Calculated properties

## antipolar orthorhombic hafnium(IV) oxide
r²SCAN, quasi-harmonic to first order results
direction-averaged linear expansion coefficient α_L(300 K) computed with the r2SCAN functional: 5.7 ppm/°C
r²SCAN mean coefficient of linear thermal expansion (CLTE) between 300 and 1000 K: 6.9 ppm/°C
average Grüneisen parameter at 300 K (r2SCAN): 1.44
isochoric temperature derivative of pressure at 300 K from r2SCAN: 4.07 MPa/K
observed: HfO2 (phase not stated): linear thermal expansion coefficient = 6.3 10⁻⁶/K

## CsYSc4Zr2N8 (space group R-3m)
r²SCAN, quasi-harmonic to first order results
direction-averaged linear expansion coefficient α_L(300 K) computed with the r2SCAN functional: 11.0 ppm/°C
r²SCAN mean coefficient of linear thermal expansion (CLTE) between 300 and 1000 K: 12.1 ppm/°C
average Grüneisen parameter at 300 K (r2SCAN): 2.18
isochoric temperature derivative of pressure at 300 K from r2SCAN: 5.33 MPa/K

## YCo2Si2 (space group I4/mmm)
r²SCAN, quasi-harmonic to first order results
direction-averaged linear expansion coefficient α_L(300 K) computed with the r2SCAN functional: 8.4 ppm/°C
r²SCAN mean coefficient of linear thermal expansion (CLTE) between 300 and 1000 K: 9.4 ppm/°C
average Grüneisen parameter at 300 K (r2SCAN): 1.53
isochoric temperature derivative of pressure at 300 K from r2SCAN: 3.83 MPa/K
linear thermal expansion coefficient along the a axis at 300 K (r2SCAN): 10.1 ppm/°C
α_b (300 K, r2SCAN): 10.1 ppm/°C

## MnTi2N3 (space group P-3m1)
r²SCAN, quasi-harmonic to first order results
direction-averaged linear expansion coefficient α_L(300 K) computed with the r2SCAN functional: 9.5 ppm/°C
r²SCAN mean coefficient of linear thermal expansion (CLTE) between 300 and 1000 K: 11.1 ppm/°C
average Grüneisen parameter at 300 K (r2SCAN): 1.89
isochoric temperature derivative of pressure at 300 K from r2SCAN: 6.45 MPa/K